First-principles data

DFT-PBE predicts that Ca2AgSn in Amm2 has a cell volume per atom of 29.1 A^3/atom.
DFT-PBEsol gives CdTiAs2 in R3m a ΔH_f of -0.12 eV per atom.
CHGNet 0.3.0 (machine-learned potential) gives Mg2CrWO8 in Amm2 a modulus of rigidity (Hill average) of 18.84 GPa, an aggregate Young's modulus Y (VRH) of 49.67 GPa, a ν_H of 0.319, a longitudinal acoustic velocity (polycrystalline average) of 4.089 km s⁻¹, a polycrystalline shear wave velocity of 2.110 km s⁻¹ and a θ_D from the mean sound velocity of 295.4 K.
DFT-PBEsol gives Cs4LiAgV2O8 in Cm (under uniaxial strain of +3% in the [100] direction) a length of lattice vector a of 12.74 Å, a cell length b of 5.975 Å, a c-axis lattice parameter of 8.214 Å, a density of 4.655 g/cc, an avg. NN distance r_NN of 2.082 Å and a distance from lithium to the closest atom in its first coordination shell of 1.935 Å.
DFT-PBEsol predicts that ordered Ta0.5Nb0.5Sb in P1 (chemically ordered, P1) has a ΔE vs. Pc order of 0.079 meV per atom.
DFT-PBEsol predicts that CdGePBi in R3m has a cell volume per atom of 24.7 A^3/atom.
DFT-PBEsol predicts that ordered Hf0.25Zr0.25Ti0.5Si2 in Amm2 has a density of electronic states g(E) within roughly 0.4 eV on either side of the Fermi level of 0.270 states/eV per atom.
GW (G0W0@PBEsol) gives ordered ScGa0.5Al0.5O3 in P-6m2 a calculated bandgap of 5.16 eV.